r²SCAN run on Ta₄₈PdSi₁₅ (P1), Pd as a dilute alloying solute finished: heat of solution of the dopant = 0.29 eV, heat of solution of the dopant at saturation = 1.10 eV, change of volume by one atom of the dopant = 4.0 Å³, binding energy of the dopant with a vacancy = 0.12 eV
r²SCAN run on CaMg₇B₁₆ (P6/mmm), Ca as a dilute alloying solute finished: heat of solution of the dopant = 0.11 eV, heat of solution of the dopant at saturation = 2.03 eV, change of volume by one atom of the dopant = 7.4 Å³, binding energy of the dopant with a vacancy = 0.20 eV
r²SCAN run on LaAg₃₅ (P6̄m2), La as a dilute alloying solute finished: heat of solution of the dopant = 0.07 eV, heat of solution of the dopant at saturation = 1.25 eV, change of volume by one atom of the dopant = 19.1 Å³